| crystal | symmetry | case | theory | remark | result | measured |
|---|---|---|---|---|---|---|
| LiNbO3 (LN) | C2/c | - | r²SCAN+D3(BJ)-ATM | - | calculated minimum direct band gap 4.130 eV | LiNbO3 (R3c): smallest direct gap 3.9 eV (single crystal, 298 K, direct transition) |
| TiTa(010) surface | Cmmm | 13.7 Å thick film | optB88-vdW | doubtful: it includes the strain energy of another functional's geometry | surface energy 2.2 J m⁻² | - |
| Zr8S12Te3Se | - | sheet | DFT-PBE | doubtful | work function Φ 5.1 eV | - |
| ZrSnSi2SO7 | Cm | - | DFT-r2SCAN | - | volume per atom 13 Å³/atom | - |